## Cs<sub>3</sub>F<sub>9</sub>Ho<sub>2</sub> (P6<sub>3</sub>/mmc)
HSE06 results
formation energy: -3.61 eV/atom

## LiF (lithium fluoride)
HSE06 results
calculated least direct gap: 11.79 eV
lab value: band gap = 13.7 eV (single crystal, optical absorption)

## LiLuSe2 (R-3m)
r2SCAN+rVV10 results
density: 6.48 g/cm³
cohesive energy: 4.81 eV/atom

## Cd2PtO4 (Pbam)
HSE06 results
calculated band gap: 2.03 eV